DFT results

Task: estimate the HSE06 on r2SCAN+rVV10 geometries result for a stack of MoSe2, MoSe2 and WSe2 (bottom to top) in AbA BaB CbC stacking (sites lettered from the bottom, anions in capitals, strained to a common lattice) (remark: not checked against measurements).
Answer: share of the CBM partial charge density in layer 2 from the bottom 52 % and share of the CBM partial charge density in layer 3 from the bottom 8 %

Q: What does r2SCAN + a Boltzmann size-effect model give for filled Re3B-type V3PN ((101) top surface, current in that plane and perpendicular to [10-1], single crystal with fully diffuse surfaces) (remark: not checked against measurements; its bulk resistivity comes from a calculation that missed its lab check; the mean free path is too short for Boltzmann transport to be reliable)?
A: The ρ(295 K) of a square wire, w = h = 5 nm is 135 uOhm cm, the ρ(295 K) of a square wire, w = h = 10 nm is 113 uOhm cm and the ρ(295 K) of a square wire, w = h = 20 nm is 103 uOhm cm.

Q: What does r2SCAN+rVV10 give for a free-standing (100) film of 6 cation layers cut from polar orthorhombic (Pca21) ZrO2 (polar axis c, with 2 NH3 taken up on each face per 26 Å² cell) (remark: not checked against measurements; sensitive to the arrangement of H)?
A: The size of the vacuum-level shift from one face to the other is 0.00 eV and the shift in bulk-based ionization potential from the bare-slab value (averaged over both surfaces) is -3.47 eV.

Q: What does r2SCAN with semicore states give for an O atom (bonded to 4 In at 2.08 to 2.56 Å) in non-crystalline In2O3 (defect-free, quenched sample 1) (remark: such values missed their lab check; a learned potential made the glass)?
A: The C_Q(¹⁷O) is 2.97 MHz.

Task: estimate the optB88-vdW//rev-vdW-DF2 result for the surface reaction CH3CH(CH3)NCHCHN_ads → CH3CH(CH3)NCHCH_ads + N_ads on NiSi(111), Ni/Si termination (remark: not checked against measurements).
Answer: ΔE_rxn (species adsorbed separately) -0.69 eV

Task: estimate the ωB97X-D3(BJ) result for the transition state of the gas-phase silylation Ir(CH2CHCH2)(CO)3 + SiH4 → Ir(SiH3)(CO)3 + CH3CHCH2 (singlet path, step 2 of 2).
Answer: imaginary frequency magnitude 896 cm^-1, length of the additional Ir-H bond between the two reactants 1.65 Å, bond order (Mayer) of the additional Ir···H bonding interaction between the reactants 0.48 and Hirshfeld group charge Q of the atoms originating from the first reactant 0.08 e

Task: estimate the DFT (r2SCAN) result for a Zn atom (bonded to 4 O; 2.53 Å from the defect) at interstitial H (charge +1; as a hydroxyl; nearest metals Zn at 2.5 Å, In at 2.6 Å, Ga at 3.0 Å, In at 3.0 Å and In at 3.2 Å) in non-crystalline InGaZnO4 (remark: such values missed their lab check; a learned potential made the glass; includes a lasting rearrangement of the glass).
Answer: ⁶⁷Zn C_Q 26.6 MHz and quadrupole asymmetry parameter η 0.59

Q: What does r2SCAN+rVV10 give for a free-standing (-111) slab of monoclinic (P21/c) Hf0.5Zr0.5O2 with 5 cation layers (Hf and Zr in alternate planes, with 1 × (O replaced by 2 Cl) on each face per 44 Å² cell) (remark: not checked against measurements; the k-mesh can miss a band edge)?
A: The electron affinity from the bulk band edge for the surface with the higher vacuum level is 3.80 eV and the electron affinity from the bulk CBM at the surface with the lower vacuum level is 3.77 eV.

Q: What does DFT (PBEsol) give for a free-standing 0.2 nm thick (111) film of Co (Fm-3m) (1 atomic layer, 300 K, current along [1-21]) (remark: not checked against measurements)?
A: The Sharvin conductance per width G_Sh/W at a Fermi-level offset of -0.2 eV is 7.42 G₀/nm, the Sharvin conductance per width G_Sh/W at a Fermi-level offset of -0.1 eV is 7.68 G₀/nm, the Sharvin conductance per width G_Sh/W at a Fermi-level offset of +0.1 eV is 8.03 G₀/nm and the Sharvin conductance per width G_Sh/W at a Fermi-level offset of +0.2 eV is 8.16 G₀/nm.

Task: estimate the transition-state theory on RPBE//r2SCAN+rVV10 result for the etch step (*Ge)2(*GeF)GeF + HF(g) → (*Ge)2GeF2 + *GeHF (HF breaking the Ge-Ge dimer bond) on Ge(100)-(2×1), with one F on each dimer atom (1.28 nm² cell) (remark: r2SCAN+rVV10 missed its lab check on barriers).
Answer: log10 reaction rate (s⁻¹ per free site, from gas, 1 Torr, 25 °C) -15.2, log10 reaction rate (s⁻¹ per free site, from gas, 1 Torr, 250 °C) -7.3 and log10 reaction rate (s⁻¹ per free site, from gas, 1 Torr, 600 °C) -2.9

Q: What does r2SCAN-D4//ωB97X-D3(BJ) give for gaseous MoSF (name: fluorosulfidomolybdenum) (remark: not checked against measurements)?
A: The vertical ionisation energy (VIE) is 8.78 eV, the AIE is 8.45 eV and the vertical electron affinity is 1.19 eV.

Task: estimate the RPBE on rescaled rev-vdW-DF2 geometries result for one In atom filling a monovacancy 3.7 Å beneath the Rh(100) surface (remark: the same calculation in rev-vdW-DF2 missed its lab check on pure metals).
Answer: E_form(In_Rh) with respect to InH3(g) − 3/2 H2(g) and solid Rh -1.86 eV